Computed values

We ran r²SCAN on ordered HgSe0.8Te0.2 [R3m, rhombohedral] (under biaxial strain of -1.5% in the (0001) plane) and found that its lattice constant a is 4.369 Å, its lattice constant c is 55.05 Å, its density is 7.918 g/cm³, its mean distance to the nearest neighbour is 2.680 Å, its shortest distance from Te to its first shell of neighbours is 2.789 Å and its longest distance from Te to its first shell of neighbours is 2.830 Å. When Mg2Al2ZnS6 [C2/m] is calculated with BEEF-vdW, the volume is 18.3 Å³ per atom.